Computed values

monoclinic CaZn2CdO4 (Pm) by GGA-PBEsol -> average Ca-site bond length (4 nearest neighbors) 2.252 Å
monoclinic CaLa2ZrO6 (P21/c) by GGA-PBEsol -> average Ca-site bond length (4 nearest neighbors) 2.219 Å
tetragonal BaCaHf2O6 (I4mm) by r²SCAN (remark: doubtful) -> average Ca-site bond length (4 nearest neighbors) 2.445 Å
monoclinic CaCd2ZnO4 (Pm) by GGA-PBE -> average Ca-site bond length (4 nearest neighbors) 2.229 Å